DFT results

When TaNbO3F3 [R3m] is calculated with DFT-r2SCAN, the root-mean-square Fermi velocity is 4.49 10⁵ m/s.